Calculated properties

formula & symmetry & case & theory & remark & result \\
\hline
bare Ru(0001) surface & - & reaction Ru(EtCp)(dmpd) → C14H19Ru* + H* (by C-H scission; Ru(EtCp)(dmpd) = (2,4-dimethylpentadienyl)(ethylcyclopentadienyl)ruthenium) at a full inhibitor layer of aniline (bound by aniline → C6H6N* + ½ H2; 1.9 per nm²), A = 1.57 nm² per cell & optB88-vdW//r2SCAN+rVV10 & not checked against measurements & ETS relative to the separated reactants -0.48 eV; activation barrier relative to the adsorbed state 0.66 eV; ETS(inhibited) − ETS(uninhibited), each at its best site 0.56 eV; final-state energy with products adsorbed, relative to reactants at infinite separation -1.15 eV \\
a-SiO2 with 4.1 OH/nm² & - & etch step (*O)2SiF2 + HF(g) → (*O)SiF3 + *OH (HF breaking the Si-O back bond; once the site has reacted with 1 HF), initial bond lengths at one Si site: Si–F 1.57 and 1.57 Å, Si–O 1.61 and 1.61 Å, cell area 1.45 nm² & r2SCAN+rVV10 & one patch of a glass that a learned potential made; one site of one small amorphous model; the surface is metastable, as it has a lower form & Bader atomic charge of the reacting silicon atom in the transition-state structure 3.37 e; Bader atomic charge of the reacting oxygen atom in the transition-state structure -1.58 e; Bader atomic charge of the reacting fluorine atom in the transition-state structure -0.79 e; Bader atomic charge of the reacting hydrogen atom in the transition-state structure 0.68 e \\
amorphous Ga-Zn oxide (Ga:Zn = 2:1) & - & O atom (bonded to 3 Ga at 1.83 to 2.03 Å), defect-free, quenched sample 2 & DFT (r2SCAN) & such values missed their lab check; a learned potential made the glass & ¹⁷O quadrupole coupling C_Q (eQV_zz/h) 6.05 MHz; electric field gradient asymmetry parameter 0.47 \\
bare TiN(100) & - & reaction [C6H6N]* + MoOCl4 → Cl* + [C6H6N]MoOCl3 at a full inhibitor layer of aniline (bound by aniline → C6H6N* + ½ H2; 4.5 per nm²), 1.78 nm² cell & r2SCAN+rVV10 & an unconfirmed saddle; other bonds change too & QTAIM charge of the reacting Ti atom at the transition state 1.94 e; QTAIM charge of the reacting N atom at the transition state -1.26 e; QTAIM charge of the reacting Mo atom at the transition state 1.85 e; QTAIM charge of the reacting Cl atom at the transition state -0.60 e \\
amorphous In2O3 & - & In atom (neighbours O at 2.11, 2.21, 2.22, 2.23, 2.45 and 2.51 Å; H at 1.92 Å; nearest metal In at 3.33 Å; 1.92 Å from the defect) at an O vacancy holding one H (charge -1; as H on metal; the missing O was bonded to 3 In; nearest metals In at 1.8 Å, In at 1.9 Å, In at 2.2 Å, In at 3.5 Å and In at 3.5 Å) & DFT (r2SCAN) & such values missed their lab check, which had only other elements; a learned potential made the glass; it may ionize in a larger cell; metals trap two of the electrons, and in HSE06 such forms are almost never as stable as charge +1 & ¹¹⁵In NQCC (C_Q) 211 MHz; electric field gradient asymmetry parameter 0.47 \\
4H-SiC & - & Fe_C center, site 2a, first coordination shell 4 × Si, average site–Si distance 1.89 Å & hybrid DFT (HSE06) & a charge may not be stable; a further charge may be stable; this method missed its lab check & lower limit of the stable charge states -2 e \\
a-In-Zn-O (cation ratio In:Zn = 1:1) & - & O atom (bonded to 3 In and 1 Zn; 2.49 Å from the defect) at interstitial H (charge -1; as a hydroxyl; nearest metals Zn at 2.3 Å, In at 2.5 Å, In at 2.6 Å, In at 2.8 Å and In at 2.8 Å) & HSE06 on r2SCAN geometries & such values missed their lab check; a learned potential made the glass; metals trap two of the electrons, and in HSE06 such forms are almost never as stable as charge +1; includes a lasting rearrangement of the glass & ¹⁷O quadrupole coupling C_Q (eQV_zz/h) -1.58 MHz \\
Cu substituting for Al at the coincidence interface of Al-terminated θ-CuAl2(001) with TiN(001) & - & antisite coverage of 1 per 0.72 nm², lattice matching 1:4 (surface cells), θ = 0°, ε(TiN) = 0.3%, 0.3% & RPBE & the same calculation in r2SCAN missed its lab check; an idealized interface, with no sites tried inside the TiN & antisite-induced change in W_sep per atom, Rice–Wang thermodynamic model, antisite on the TiN fracture surface (negative if embrittling) 2.43 eV \\
silver indium selenide (AgInSe2) & R-3m & after r2SCAN structural relaxation & PBEsol + Boltzmann transport with a constant relaxation time & the same calculation in r2SCAN missed its lab check on Hall coefficients for a constant mean free path; it has a gap, or nearly one, in some functional, so may be no metal; the lattice has imaginary phonons at 295 K in one or more functionals; the mean Hall coefficient's sign depends on the scattering that is assumed & 295 K ordinary Hall coeff. (low field, B along a, − for electrons, + for holes) -21.6 ×10⁻¹⁰ m³/C; ordinary Hall resistivity per unit field ρH/B at 295 K for weak B along c (negative for electron-like conduction) -25.5 ×10⁻¹⁰ m³/C; direction-averaged ordinary low-field Hall coefficient RH at 295 K (negative for electrons) -22.9 ×10⁻¹⁰ m³/C \\
a-InGaZnO (In:Ga:Zn = 1:3:6) & - & O atom (neighbours Ga at 1.83 Å (which has 4 O), Ga at 1.85 Å (4 O), Ga at 2.05 Å (6 O)), undefected host, quenched structure no. 3, broadening width 1 eV, energies corrected to reproduce the experimental peak in ZnO & LAK with a full core hole on r2SCAN geometries & such values missed their lab check; a learned potential made the glass & E_onset (O K-edge, σ = 0.25 Mb) 532.46 eV; O K-edge XAS intensity-weighted average energy (IWAE, 528–548 eV) 538.67 eV; X-ray absorption peak energy Ep (O K edge, 1st of 2 peaks) 535.5 eV; O K-edge XAS peak position (peak 2 of 2) 537.8 eV \\
a-InGaZnO4 (cooling rate 3 K/ps) & - & O atom (bonded to 2 In and 2 Zn; 3.70 Å from the defect) at an O vacancy (charge +2; the missing O was bonded to 1 In, 1 Ga and 1 Zn; nearest metals Ga at 2.2 Å, In at 2.3 Å, Zn at 2.3 Å, Zn at 2.7 Å and Zn at 3.2 Å) & HSE06 on r2SCAN geometries & such values missed their lab check; a learned potential made the glass & ¹⁷O quadrupole coupling C_Q (eQV_zz/h) 2.21 MHz \\
the reaction CH3O* → CH3* + O* on Ir(211) & - & - & RPBE//rev-vdW-DF2 & - & reaction barrier measured from the adsorbed reactant 1.49 eV \\
O vacancy decorated with 2 H atoms near the amorphous Al2O3/amorphous InGaZn4O7 interface & - & at a depth of 5.2 Å in amorphous Al2O3 from interface 1 & hybrid DFT (HSE06) & one site in one model; a nearby site is lower; a lower state of another sort isn't counted; includes a wider rearrangement of the stack; a lower structure may be missing; the passivant doesn't stay bonded at the defect; an unsure charge correction; not checked against measurements & EB (bound if positive) relative to 2 separate interstitial H atoms at 4.5 Å in a-Al2O3, for EF = E_VBM(a-InGaZn4O7) -1.40 eV; binding energy, positive = bound, referenced to 2 separate H interstitial atoms 4.5 Å into the amorphous Al2O3, at EF = E_mid(a-InGaZn4O7) -1.40 eV \\
SF6 adsorbed on bare CoSi2(111), ending in a Si-Co-Si trilayer & - & coverage 0.91 per nm², intact & vdW-DF2 & not checked against measurements; at best metastable, as a reacted form is lower in r2SCAN+rVV10 & adsorbate binding energy Eb (more negative = stronger binding) -0.22 eV \\
Si(111), with one H on each top Si atom & - & etch step (*Si)SiF3 + HF(g) + H2O(g) → *SiH + H2O(g) + SiF4(g) (HF breaking the last Si-Si back bond, with H2O as the proton's relay; once the site has reacted with 2 HF), 1.15 nm² cell & transition-state theory on RPBE//r2SCAN+rVV10 & r2SCAN+rVV10 missed its lab check on barriers; a lower path may exist & log10 of the first-order rate constant in s⁻¹ for reaction of the adsorbed reactant at 25 °C -4.9 \\
a-InGaZnO (In:Ga:Zn = 2:1:1) & - & In atom (bonded to 5 O at 2.07 to 2.30 Å), melt-quench model no. 3, without defects & r2SCAN with semicore states & such values missed their lab check, which had only other elements; a learned potential made the glass & ¹¹⁵In NQCC (C_Q) -206 MHz \\